## rhombohedral CoZrF6 in R-3
r2SCAN+U results
energy above hull: 21 meV/atom
density: 3.63 g/cm³

## YNi2Al in R-3m
DFT (r2SCAN) results
resistivity times mean free path along worst axis: 16.5 ×10⁻¹⁶ Ω m²

## Ga2Ni2Sr in Fddd
DFT (r2SCAN) results
width of hyperbolic range: 0.00 eV
mean interband ε2 from 800 to 2500 nm: 37

## Li4O6PdZr in C2
DFT (r2SCAN) results
mean Bader basin volume (Li): 3.0 Å³
mean Bader basin volume (Pd): 10.8 Å³
mean Bader basin volume (Zr): 9.8 Å³
mean Bader basin volume (O): 13.7 Å³

## tetragonal Ru2Sn3
DFT (r2SCAN) results
states at the Fermi level per eV per atom of its element (Ru 4d): 0.070
states at the Fermi level per eV per atom of its element (Sn 5s): 0.003
states at the Fermi level per eV per atom of its element (Sn 5p): 0.010

## NiO6Sm2Sn in P21/c
r2SCAN+U results
mean Bader basin volume (Sm): 14.9 Å³
mean Bader basin volume (Ni): 8.8 Å³
mean Bader basin volume (Sn): 9.5 Å³
mean Bader basin volume (O): 12.5 Å³

## VRh8Pt2 in P-1
DFT (r2SCAN) results
energy of formation: -0.16 eV per atom

## F5OSrV in Pbcm
hybrid DFT (HSE06) results
calculated band gap: 5.13 eV

## In4SnSr in P6/mmm
DFT (r2SCAN) results
mean Bader basin volume (Sr): 20.7 Å³
mean Bader basin volume (In): 29.1 Å³
mean Bader basin volume (Sn): 29.8 Å³

## CP3Te4Y8 in R-3m
r2SCAN+rVV10 results
colour CIELAB (L*): 63
colour CIELAB (a*): 0.00
colour CIELAB (b*): 1
colour CIELAB (C*): 1

## zinc metagermanate in Pmma
DFT (r2SCAN) results
hole density of states mass: 2.7 m_e
effective density of valence states at 300 K: 1.1e+20 per cm³
distance to the next valence band: 0.07 eV

## InK2LiMo3O12 in P21
DFT (r2SCAN) results
electrons per atom (filled shells, K 3p): 6.0
band centre from the valence band top (filled shells, K 3p): -10.65 eV
electrons per atom (filled shells, In 5s): 0.5
band centre from the valence band top (filled shells, In 5s): -4.99 eV
electrons per atom (filled shells, In 5p): 0.7
band centre from the valence band top (filled shells, In 5p): -3.38 eV